| Crystal | Symmetry | System | Method | Work function [eV] |
|---|---|---|---|---|
| monoclinic Sc$_3$Hf$_3$N$_5$ | C2/m, #12 | (010) facet | DFT-r2SCAN | 2.4 |